[ωB97X-D3(BJ)] transition state for gas-phase ligand exchange between TaH3Br2 and SiH4 to give TaH4Br and SiH3Br, singlet-state reaction: forming Si–Br bond length = 2.53 Å, Si–Br Mayer bond order (forming bond) = 0.64
[ωB97X-D3(BJ)] SiBr4 + HN(CH3)2 → SiBr3N(CH3)2 + HBr protolysis transition state in the gas phase, singlet-state reaction: r(Si–Br) for the bond being broken = 3.12 Å, Si-Br Mayer bond order (breaking bond) = 0.29, r(H–N) for the bond being broken = 1.08 Å, H-N Mayer bond order (breaking bond) = 0.73, forming Si–N bond length = 1.84 Å, Si–N Mayer bond order (forming bond) = 0.91
[ωB97X-D3(BJ)] homogeneous gas-phase protolytic reaction between SiBr2(NH2)2 and NH3 producing SiBr(NH2)3 and HBr: internuclear separation of the reacting Si–Br bond in the first reactant = 2.22 Å, Mayer bond index for the Si-Br bond that reacts in the first reactant = 1.13, first reactant's Hirshfeld charge on silicon = 0.38 e, H–N interatomic distance for the bond undergoing reaction in the second reactant = 1.01 Å, Mayer bond index for the H-N bond that reacts in the second reactant = 1.00